DFT results

With DFT-r2SCAN, we obtain for Au2Cr (#62) an atomic volume of 16.8 Å³/atom.

Calculations on WCl4 (C2/m) with HSEsol yield an atomic volume of 25.2 Å³/atom.

With DFT-r2SCAN, we obtain for Ru3Si2Y (#74) an atomic volume of 15.8 Å³/atom.

With DFT-r2SCAN, we obtain for GeLi4 (#198) an atomic volume of 16.2 Å³/atom.

With DFT-r2SCAN, we obtain for Mn2RhIr (I4/mmm) an atomic volume of 13.6 Å³/atom.

Calculations on Tl2MgNiCl6 (P-3m1) with r²SCAN+rVV10 yield an atomic volume of 23.9 Å³/atom.

Calculations on F3Ni (#15) with r²SCAN+U yield an atomic volume of 10.7 Å³/atom.

Calculations on Br6RaTh (#7) with r²SCAN+rVV10 yield an atomic volume of 39.6 Å³/atom.